Computed values

NbVRh<sub>2</sub>In (I4mm, tetragonal) | DFT-HSE06 | ΔH<sub>mix</sub> relative to V<sub>2</sub>Rh<sub>2</sub>In (I4/mmm) and Nb<sub>2</sub>Rh<sub>2</sub>In (I4/mmm) 10.12 meV/atom